Simulation summary

At the EAM (force field) level, PdPtNi6 [#25] shows a Hill shear modulus of 59.86 GPa and a Young's modulus E in the Hill approximation of 161.8 GPa.
According to HSE06@PBE, KRbSn2O3 [#166] (biaxially strained by +0.8% in the (0001) plane) has a calculated smallest direct gap of 1.593 eV.
At the PBE+D3(BJ) level, an ultrathin sheet of tin disulfide (SnS2) (biaxial in-plane strain ε = +3%) shows an E_vac − E_VBM of 7.0 eV.
At the DFT-PBEsol level, TbYNi4 [#216] (biaxially strained by +2% in the (001) plane) shows a theoretical density of 8.996 g cm⁻³, a ⟨dNN⟩ of 2.616 Å, a shortest Tb nearest-neighbour distance of 2.877 Å, a longest Tb bond length in the first coordination shell of 3.071 Å and a strain perpendicular to the (001) plane of -2.267 %.
At the DFT-PBE level, WMo2N3 [P-3m1] (remark: doubtful: it includes the strain energy of another functional's geometry) shows a total-energy difference E − E(ordered P-6m2) of -2.091 meV/atom.
According to r²SCAN+rVV10, WMo3Te8 [P-6m2] (+3% uniaxial strain along [1-100], other dimensions held) has a hole effective mass mh* harmonically averaged over directions of 1.304 m_0.
At the DFT-r2SCAN level, TaIrCo2 [#123] shows a cell volume per atom of 13 Å³/atom.
At the PBE+D3(BJ) level, beta-indium monoselenide shows a second-order elastic constant C33 of 36.40 GPa and a second-order elastic constant C44 of 8.28 GPa.